Calculated properties

Calculations on the elementary step *Al(CH3)3 + *RhCl3 → *Al(CH3)3Cl + *RhCl2 on the Rh(111) surface with harmonic transition-state theory on r2SCAN+rVV10//rev-vdW-DF2 (remark: the same calculation in rev-vdW-DF2 missed its lab check on barriers; close to its periodic image, so may depend on the cell's size; only an estimate, as no saddle converged; the slab's lower magnetic state isn't used; further bonds break past the saddle) yield a log10(k_f/s⁻¹) at 200 °C, per site at unit coverages of 0.8, a log10(k_f/s⁻¹) at 300 °C, per site at unit coverages of 3.0 and a log10(k_f/s⁻¹) at 400 °C, per site at unit coverages of 4.6. Calculations on the reaction MoCpN* → Mo(Cp)* + N* on Mo(110) with harmonic transition-state theory on r2SCAN+rVV10//rev-vdW-DF2 (remark: the same calculation in rev-vdW-DF2 missed its lab check on barriers) yield a log₁₀ of the forward rate constant k_f (s⁻¹) at 200 °C of 2.4, a log₁₀ of the forward rate constant k_f (s⁻¹) at 300 °C of 4.3, a log₁₀ of the forward rate constant k_f (s⁻¹) at 400 °C of 5.6 and a log₁₀(k_−1/s⁻¹), reverse step, per site with θ = 1 for each reacting adsorbate, T = 300 °C of 7.2. With harmonic transition-state theory on optB88-vdW//rev-vdW-DF2, we obtain for the reaction Ru(acac)* + O* → Ru(CH3C(O)CHC(CH2)O)* + OH* on Ru(10-15) (acac: acetylacetonate) (remark: the same calculation in rev-vdW-DF2 missed its lab check on barriers) a log10(k_f/s⁻¹) at 200 °C, per site at unit coverages of -2.3, a log10(k_f/s⁻¹) at 300 °C, per site at unit coverages of 0.2, a log10(k_f/s⁻¹) at 400 °C, per site at unit coverages of 2.0 and a log₁₀(k_−1/s⁻¹), reverse step, per site with θ = 1 for each reacting adsorbate, T = 300 °C of -1.7. With harmonic transition-state theory on RPBE//rev-vdW-DF2, we obtain for the reaction CH2NH2* → CHNH2* + H* on Al-terminated RuAl(100) a log₁₀ of the forward rate constant k_f (s⁻¹) at 200 °C of -2.1, a log₁₀ of the forward rate constant k_f (s⁻¹) at 300 °C of 0.7, a log₁₀ of the forward rate constant k_f (s⁻¹) at 400 °C of 2.6 and a log₁₀(k_−1/s⁻¹), reverse step, per site with θ = 1 for each reacting adsorbate, T = 300 °C of 10.8.